Simulation summary

According to DFT-HSE06, C_i near the interface of nitrided SiO2 with polar-face 4H-SiC (0.6 Å into the amorphous SiO2 from interface 2, the C face, (000-1), of 4H-SiC against nitrided SiO2, bonded to 1 N + 1 O + 1 Si at charge +2, bonded to 1 N + 1 O + 2 Si at charge -2) (remark: one site in one model; includes a wider rearrangement of the stack; its depth differs with its charge; this method missed its lab check) has a U_eff = E(q+1) + E(q−1) − 2E(q) at q = +1 of -0.84 eV and a U_eff = E(q+1) + E(q−1) − 2E(q) at q = 0 of 3.55 eV.